{"compound": "amorphous InGaZnO4 quenched at 270 K/ps", "system": "O atom (bonded to 2 Ga; 2.90 Å from the defect) at an O vacancy holding one H (charge +1; as H on metal; the missing O was bonded to 2 In and 1 Zn; nearest metals Zn at 1.9 Å, In at 2.1 Å, In at 2.3 Å, Ga at 3.2 Å and Ga at 3.3 Å)", "method": "HSE06 on r2SCAN geometries", "remark": "such values missed their lab check; a learned potential made the glass", "¹⁷O quadrupole coupling C_Q (eQV_zz/h) [MHz]": 4.89}